Calculated properties

| Formula | Space group | Case | Method | Result | measured |
|---|---|---|---|---|---|
| rock-salt barium monosulfide (110) | Fm-3m | 11.2 Å film | HSE06 | theoretical E_g (direct) 2.501 eV | bulk BaS (NaCl type, Fm-3m): smallest direct gap = 3.94 eV (single crystal, 2 K, direct gap at X point) |
| Ge4H | - | sheet, with Cl for the outermost H | revPBE+D3(BJ) | CBM depth below vacuum 5.8 eV | - |
| Sc2Se2Te (100) | I-4m2 | 8.2 Å film | SevenNet-0 (machine-learned potential) | γ_surf 0.2 J/m2 | - |
| ordered In0.4Al0.6P0.4As0.6 | R3m | - | PBE | theoretical VBM–CBM gap 0.7 eV | - |